Simulation summary

compound; space group; method; absorption of a small sphere in water (400 to 700 nm) [μm²/μm³]; absorption of a small sphere in water (700 to 1350 nm) [μm²/μm³]
CaAgZn; Imm2; r²SCAN; 25; 4.6